First-principles data

α-quartz SiO2(0001) with 9.7 F per nm², etch step (*O)2SiF2 + ClF3(g) → (*O)SiF3 + *OClF2 (ClF3 breaking the Si-O back bond), 1.44 nm² supercell by transition-state theory on ωB97M-V//r2SCAN+rVV10 (remark: r2SCAN+rVV10 missed its lab check on barriers; a lower path may exist) -> base-10 logarithm of the forward rate per unoccupied site in s⁻¹, from the gas at 1 Torr, 25 °C -20.5, base-10 logarithm of the forward rate per unoccupied site in s⁻¹, from the gas at 1 Torr, 250 °C -11.8, base-10 logarithm of the forward rate per unoccupied site in s⁻¹, from the gas at 1 Torr, 600 °C -7.0, log10 of the surface reaction rate constant in s⁻¹ at 25 °C, from the adsorbed state -13.5, log10 of the surface reaction rate constant in s⁻¹ at 250 °C, from the adsorbed state -3.3, log10 of the surface reaction rate constant in s⁻¹ at 600 °C, from the adsorbed state 2.1